First-principles data

WC run on Ga2TeS2 (space group I4_1md) (remark: doubtful: it includes the strain energy of another functional's geometry) finished: energy of mixing from Ga2S3 and Ga2Te3 in the I41md structure = -40.20 meV/atom